compound  space group  system  theory  remark  result
tetragonal CaSc<sub>2</sub>Cu<sub>3</sub>  P4/mmm  -  HSE06 hybrid DFT  -  theoretical energy gap 0.00 eV
tetragonal NaMgAs  P4/nmm  -  BEEF-vdW  -  E<sub>f</sub> -0.63 eV atom⁻¹
trigonal BaZnAsH  P3m1  -  HSE06 hybrid DFT  -  theoretical energy gap 1.84 eV
tetragonal RhZn<sub>2</sub>Ga  P4/mmm  -  PET-MAD-S 1.6 (machine-learned potential)  -  mean atomic volume 13.7 Å³ per atom
orthorhombic Zr<sub>2</sub>NbIr  Ama2  -  PET-OMAD-S (machine-learned potential)  without LO-TO splitting  top zone-centre optical mode 249 cm^-1
cubic Sc<sub>4</sub>Fe<sub>3</sub>Ru  Im-3m  -  PBEsol+SOC  -  theoretical energy gap 0.00 eV
tetragonal Mn<sub>3</sub>Pt<sub>2</sub>  P4/mmm  -  r2SCAN meta-GGA  not the ground state  electronic density of states near the Fermi level (within about 0.2 eV) 0.355 states/eV per atom; DOS spin polarization near E<sub>F</sub> -33.26 %; highest spin magnetic moment among all atomic sites 4.186 Bohr magnetons
monoclinic SnSi<sub>2</sub>  C2/m  -  GLLB-SC  -  theoretical energy gap 0.60 eV
orthorhombic Gd<sub>2</sub>MnFe<sub>2</sub>  Immm  -  PET-OMat-S (machine-learned potential)  -  mean atomic volume 18.6 Å³ per atom
orthorhombic ordered Sn<sub>0.4</sub>Si<sub>0.1</sub>Ge<sub>0.5</sub>  Imm2  biaxial ε<sub>∥</sub> = -3%, (010) plane  r2SCAN meta-GGA  -  lowest Γ-point phonon frequency excluding acoustic modes (imaginary reported as negative) 37.26 cm^-1
tetragonal InAl<sub>2</sub>P<sub>2</sub>Sb  I-4m2  -  r²SCANh  -  theoretical lowest direct bandgap 1.801 eV
monoclinic RbAgZnS<sub>2</sub>  C2/c  -  DFT (PBEsol)  without LO-TO splitting  top zone-centre optical mode 335 cm^-1
rhombohedral Ti<sub>3</sub>TaC<sub>2</sub>  R-3m  -  MACE-MPA-0 (machine-learned potential)  -  lowest Γ-point phonon frequency excluding acoustic modes (imaginary reported as negative) 129.6 cm^-1
orthorhombic V<sub>2</sub>NiPt<sub>2</sub>Pd  Pmm2  -  SevenNet-0 (machine-learned potential)  doubtful: it relaxed to a cell whose proportions differ from the given one's by over 8%  bulk modulus B<sub>0</sub> 211 GPa
tetragonal Ni<sub>5</sub>Ag  P4/mmm  constrained to the Ni<sub>5</sub>Cu lattice  DFT (PBEsol)  -  electronic density of states near the Fermi level (within about 0.2 eV) 1.394 states/eV per atom; DOS spin polarization near E<sub>F</sub> -73.00 %; highest spin magnetic moment among all atomic sites 0.654 Bohr magnetons
rhombohedral Al<sub>5</sub>N<sub>2</sub>P<sub>3</sub>  R3m  [11-20] axis strained uniaxially by -2.4%  HISS  -  theoretical lowest direct bandgap 0.914 eV; elastic strain energy 4.880 meV/atom; uniaxial stress σ (positive in tension) -4.217 GPa
rhombohedral YIn<sub>3</sub>GaN<sub>5</sub>  R3m  -  PET-OMAD-S (machine-learned potential)  -  single-crystal elastic constant C44 23.42 GPa; polycrystalline Poisson's ratio ν (Hill average) 0.360; v<sub>L</sub> (polycrystal) 5.415 km s⁻¹; transverse elastic wave velocity in the polycrystal 2.530 km s⁻¹; Debye temperature from elastic wave velocities 342.7 K
rhombohedral Ga<sub>4</sub>BP<sub>4</sub>Sb  R3m  under an applied pressure of 12 GPa  DFT-LDA  -  electronic density of states near the Fermi level (within about 0.2 eV) 0.118 states/eV per atom
orthorhombic TaRh<sub>2</sub>Zn  Pmmm  -  r2SCAN meta-GGA  -  E<sub>f</sub> -0.59 eV atom⁻¹
monoclinic AuTlBr<sub>4</sub>  C2/m  -  rVV10  without LO-TO splitting  top zone-centre optical mode 222 cm^-1
trigonal MgZn<sub>3</sub>Se<sub>3</sub>Te  P3m1  -  DD-RSH-CAM  -  theoretical lowest direct bandgap 2.065 eV
trigonal Rh<sub>2</sub>In<sub>2</sub>Sn  P-3m1  -  DFT (PBEsol)  -  electronic density of states near the Fermi level (within about 0.2 eV) 0.435 states/eV per atom; Hill shear modulus 54.68 GPa; E<sub>Hill</sub> 144.8 GPa; single-crystal elastic constant C11 208.0 GPa; single-crystal elastic constant C12 104.8 GPa; single-crystal elastic constant C13 96.12 GPa
tetragonal CaAg<sub>2</sub>Zn<sub>2</sub>  I4/mmm  -  SG4  -  single-crystal elastic constant C33 102.6 GPa; single-crystal elastic constant C44 29.01 GPa; polycrystalline Poisson's ratio ν (Hill average) 0.370; v<sub>L</sub> (polycrystal) 3.742 km s⁻¹; transverse elastic wave velocity in the polycrystal 1.700 km s⁻¹; Debye temperature from elastic wave velocities 211.9 K
tetragonal Ca<sub>3</sub>MgCu<sub>2</sub>  P4/mmm  biaxial ε<sub>∥</sub> = +1%, (100) plane  r2SCAN meta-GGA  -  mean atomic volume 25.4 Å³ per atom
cubic Fr<sub>2</sub>MoCuI<sub>6</sub>  Fm-3m  -  DFT (PBEsol)  not the ground state  magnetic moment 0.30 μ_B/atom
tetragonal Hf<sub>4</sub>AgCu  P4/mmm  -  r2SCAN meta-GGA  -  mass per unit volume 12.57 g/cm³; mean distance to the closest neighbouring atom 2.919 Å; lattice constant a 3.180 Å; lattice constant c 11.57 Å; mean Ag-site bond distance (CN = 8) 3.002 Å
Ag2Al2STeSe2  C2  -  DFT-LDA  doubtful: it includes the strain energy of another functional's geometry  energy of mixing ΔE<sub>mix</sub> (reference states: Ag<sub>2</sub>Al<sub>2</sub>STe<sub>3</sub> and Ag<sub>2</sub>Al<sub>2</sub>SSe<sub>3</sub>, both in space group C2) 5.391 meV/atom
orthorhombic Hf<sub>2</sub>TiN<sub>3</sub>  Immm  -  DFT-LDA  doubtful: it includes the strain energy of another functional's geometry  E<sub>f</sub> -2.17 eV atom⁻¹
Cs2TlCl3  Immm  -  PET-OMAD-S+D3(BJ) (machine-learned potential)  -  lowest Γ-point phonon frequency excluding acoustic modes (imaginary reported as negative) -46.82 cm^-1
KZnSO4F  C2/c  -  BEEF-vdW  -  mean atomic volume 14.2 Å³ per atom
Sr3CaBr8  I4/mmm  +3% uniaxial strain along [001], other dimensions held  PET-MAD-S 1.6 (machine-learned potential)  without LO-TO splitting  top zone-centre optical mode 161 cm^-1
triclinic ZnFeP<sub>2</sub>O<sub>7</sub>  P1  -  HSE06 hybrid DFT  -  E<sub>f</sub> -2.13 eV atom⁻¹